First-principles data

Al2Te2Se(11-2) (space group Cc, No. 9) / r²SCAN+rVV10 (remark: may be polar) / γ_surf: 0.57 J/m2
GaGeSe(0001) (space group R-3m, No. 166) / r²SCAN+rVV10 / γ_surf: 0.13 J/m2
Lu5Pt3(10-10) (space group P63/mcm, No. 193) / DFT-r2SCAN / γ_surf: 1.30 J/m2
AgHg12Cd11O24(11-1) (space group C2/m, No. 12) / DFT-r2SCAN (remark: may be polar) / γ_surf: 0.59 J/m2
HfGeTe3(101) (space group Pnma, No. 62) / r²SCAN+rVV10 / γ_surf: 0.21 J/m2
Ti2ZnN (space group P63/mmc), (0001) surface / r²SCAN+rVV10 / γ_surf: 2.18 J/m2
SrInReO6(10-12) (space group P-31c, No. 163) / DFT-r2SCAN / γ_surf: 0.71 J/m2
realgar (As4S4) (space group P21/c, No. 14), (210) facet / r²SCAN+rVV10 / γ_surf: 0.19 J/m2
α-Gd2Mo3O12(110) / DFT-r2SCAN / γ_surf: 0.62 J/m2
Sc4Mg3Cu(110) (space group P4/mmm, No. 123) / DFT-PBEsol / γ_surf: 1.20 J/m2
Ba5Cr5O14 (space group P-3m1), (10-10) surface / DFT-r2SCAN / γ_surf: 0.88 J/m2
CaLaCu4(011) (space group Immm, No. 71) / DFT-r2SCAN / γ_surf: 0.92 J/m2
Y3Pd2In3 (space group Cmcm), (010) surface / DFT-r2SCAN / γ_surf: 0.89 J/m2
ScPd5 (space group P6/mmm), (10-11) surface / DFT-r2SCAN / γ_surf: 0.90 J/m2
C6O3N6(10-2) (space group P21, No. 4) / r²SCAN+rVV10 / γ_surf: 0.15 J/m2
DyTiSi (space group P4/nmm), (001) surface / DFT-r2SCAN / γ_surf: 0.83 J/m2
ScPtCu2 (space group I4/mmm), (110) surface / DFT-r2SCAN / γ_surf: 1.68 J/m2
Bi24RuTe23Se24(100) (space group Cm, No. 8) / r²SCAN+rVV10 / γ_surf: 0.31 J/m2
Pt5Si2 (space group C2/c), (100) surface / DFT-r2SCAN / γ_surf: 1.57 J/m2
Cu2ZrTe3(20-1) (space group C2/m, No. 12) / DFT-r2SCAN / γ_surf: 0.18 J/m2
VAs (space group P63/mmc), (111) surface / r²SCAN+rVV10 / γ_surf: 1.59 J/m2
Heusler Ni2HfAl(110) (space group Fm-3m, No. 225), without spin polarization / DFT-r2SCAN / γ_surf: 1.90 J/m2
BaTaS3(11-20) (space group P63/mmc, No. 194) / r²SCAN+rVV10 / γ_surf: 0.50 J/m2
HfNbN2(210) (space group P4/mmm, No. 123) / DFT-r2SCAN / γ_surf: 1.85 J/m2